1. CsAgCl2 [P3_121]: HSE06 calculated least direct gap 3.81 eV
2. SrSnS2 [P4_12_12]: HSE06 calculated least direct gap 0.77 eV